{"compound": "LiBeAs", "space_group": "P6_3mc", "system": "neutral As vacancy defect, 72-atom cell", "method": "DFT-LDA", "total magnetization of the cell [Bohr magnetons]": 0.997, "maximum spin magnetic moment on a single atom [Bohr magnetons]": 0.129}
{"compound": "NbW4Mo(010) slab", "space_group": "Cmm2", "system": "13.4 Å film", "method": "r2SCAN+SOC", "remark": "doubtful: it includes the strain energy of another functional's geometry", "surface energy σ [J m⁻²]": 3.24}
{"compound": "SrRu2O6", "space_group": "P-31m", "system": "Cs substitutional on Sr, 25% Cs", "method": "r2SCAN meta-GGA", "unit-cell parameter a [Å]": 5.273, "lattice parameter c [Å]": 5.289, "⟨d⟩ from the doped site to its 6 NNs [Å]": 2.736, "relative change in mean atomic volume [%]": 4.037}
{"compound": "Ag2PdF4(010) slab", "space_group": "P2_1/c", "system": "13.1 Å film", "method": "DFT-LDA", "ionization potential [eV]": 6.17}
{"compound": "Fe4Pd4Ni(110) slab", "space_group": "I4/mmm", "system": "11.4 Å film", "method": "DFT (PBEsol)", "N(E) within ~0.2 eV of E_F [states/eV per atom]": 0.951, "spin polarization around the Fermi energy [%]": -69.87, "maximum spin magnetic moment on a single atom [Bohr magnetons]": 3.139}
{"compound": "AuCu", "space_group": "P-3m1", "method": "r2SCAN meta-GGA", "unit-cell parameter a [Å]": 2.787, "lattice parameter c [Å]": 8.874}
{"compound": "BaRh3Ge2", "space_group": "P6/mmm", "system": "As substituting for Ge, 1 in 12", "method": "HSE06 hybrid DFT", "ΔE_sub [eV]": -0.25}
{"compound": "Y3AgGa12", "space_group": "P4/mmm", "system": "neutral antisite Ag on the Y sublattice (site 1 of 2), 32-atom cell", "method": "DFT (PBEsol)", "N(E) within ~0.4 eV of E_F [states/eV per atom]": 0.378}